Crystal, Theory, "Common logarithm of the rate constant of the forward reaction in s⁻¹ per site, at 200 °C and unit coverages", "Common logarithm of the rate constant of the forward reaction in s⁻¹ per site, at 300 °C and unit coverages", "Common logarithm of the rate constant of the forward reaction in s⁻¹ per site, at 400 °C and unit coverages", Base-10 logarithm of the per-site reverse rate constant in s⁻¹ at 300 °C and unit coverages
the reaction cyclo[C(CH2CH2)CH(O)CHCHCHCH]* + O* → cyclo[C(CH2CH)CH(O)CHCHCHCH]* + OH* on Ru(10-11), harmonic transition-state theory on RPBE//rev-vdW-DF2, 0.3, 2.6, 4.2, 5.0